Calculated properties

NbSi₂ (P6₂22, No. 180), Si–vacancy pair on the Nb sublattice | RPBE (remark: not checked against measurements) | pair binding energy (positive = bound) for Nb vacancy and Si on Nb's site: 0.33 eV
W-site Co paired with a neighbouring Se vacancy in free-standing ML 2H-WSe₂ | rev-vdW-DF2 (remark: not checked against measurements) | pair binding energy (positive = bound) for neutral defects: 1.47 eV